r²SCAN ΔSCF on r²SCAN+rVV10 geometries gives an As atom (bonded to 3 H, and to Zn of the surface) of intact adsorbed AsH3 on bare amorphous InGaZnO4 (coverage 0.86 per nm²) (remark: not checked against measurements; one small patch, and a learned potential made the glass) an arsenic 3d5/2 core-electron binding energy shift (ΔCEBE) from As bonded to 3 H in gaseous AsH3 of 0.72 eV, a ΔBE_initial(As 3d5/2) vs. As bonded to 3 H in AsH3(g) of 2.33 eV and a final-state contribution to the As 3d5/2 core-level shift relative to As bonded to 3 H in gas-phase AsH3 of -1.61 eV.